Computed values

We ran r2SCAN on Al₂Au₆Cu in P6̄2m and found that its incompressibility is 145 GPa.
We ran r2SCAN on BaCaGe in Pnma and found that its incompressibility is 32 GPa.
We ran r2SCAN on GePa₃ in Pm3̄m and found that its incompressibility is 114 GPa.
We ran r2SCAN on AsHf₇O₁₆ in P1 and found that its incompressibility is 206 GPa.
When Ca₂ClF₂KN₂Sr₂ in R3m is calculated with r2SCAN, the incompressibility is 56 GPa.
When Ge3SbTe5 in P3m1 is calculated with r2SCAN+rVV10, the incompressibility is 36 GPa.
We ran r2SCAN on CO₄Th₃ in R3̄m and found that its incompressibility is 182 GPa.
When Na3VSe4 in P21/c is calculated with r2SCAN+rVV10, the incompressibility is 24 GPa.
We ran r2SCAN on AsAuBa₂ in Fm3̄m and found that its incompressibility is 39 GPa.
When C₇Pa₂Sc₆ in Fm3̄m is calculated with r2SCAN, the incompressibility is 149 GPa.
We ran r2SCAN+rVV10 on ZrTe in I41md and found that its incompressibility is 105 GPa.
We ran r2SCAN on AlCa₆Si₂ in Pnma and found that its incompressibility is 34 GPa.
When RuPtAs in Fm-3m is calculated with r2SCAN+rVV10, the incompressibility is 223 GPa.
We ran r2SCAN+rVV10 on ordered NaMg₂Ga₀.₅Al₀.₅Te₄ in P1 and found that its incompressibility is 34 GPa.
When Li₂N₂U in P3̄m1 is calculated with r2SCAN+D4, the incompressibility is 127 GPa.
We ran r2SCAN on C₃Si₂Ta₄ in P3̄m1 and found that its incompressibility is 247 GPa.
When HoErOs4 in P63mc is calculated with r2SCAN+rVV10, the incompressibility is 239 GPa.
When TaSiAs in P4/nmm is calculated with r2SCAN, the incompressibility is 159 GPa.
We ran r2SCAN on CaMg3Ni2H8 in P-1 and found that its incompressibility is 50 GPa.
When PdSr₄ in Cmmm is calculated with r2SCAN+rVV10, the incompressibility is 16 GPa.
In experiments on PbI2 (CdI2 type, P-3m1), the bulk modulus is 14.71 GPa (298 K, isothermal, Hill average from single-crystal constants, Brillouin scattering). We ran r2SCAN+rVV10 on lead iodide in Fd3̄m and found that its incompressibility is 12 GPa.
When LiMgTe₃Y in P6₃22 is calculated with r2SCAN+rVV10, the incompressibility is 50 GPa.
We ran r2SCAN+rVV10 on CdCu₂S₂Se₂Si in Pmn2₁ and found that its incompressibility is 77 GPa.
When Co₄Ga₃Sc₉ in P4/mmm is calculated with r2SCAN, the incompressibility is 83 GPa.